Simulation summary

[DFT-HSE06] an O vacancy near the interface of HfO2 on Ge(001), 3.4 Å into the amorphous HfO2 from interface 1, the upper (001) face of Ge against HfO2, at a site bonded to 3 Hf (remark: one site in one model; shallow levels aren't counted; includes a wider rearrangement of the stack; the defect moves or rebonds away from this site; a lower structure may be missing): stable defect charge at E_F − E_V = 0, with E_V that of Ge = 2 e, q(E_F = E_C), Ge = 0.00 e